First-principles data

* 4H-SiC(0001) slab with every top-layer silicon atom terminated by one hydrogen atom, tetrakis(tert-butoxo)hafnium adsorbed, 1.56 nm² supercell: r2SCAN+rVV10 (remark: on the hexagonally stacked one of this polytype's two terraces) μ_cell(after adsorption) − μ_cell(before adsorption), positive for the positive end outward 0.02 e Å, zero-point correction to the adsorption energy, ΔE_ZPE 0.01 eV, adsorption entropy ΔS_ads at 250 °C and 1 bar, harmonic approximation -211 J/(mol K)